EAM (force field) run on Ta₇Mo intermetallic in R3̄m, +1.2% uniaxial strain along [1-100] finished: strain energy = 1.612 meV/atom, uniaxial stress (tension positive) = 2.426 GPa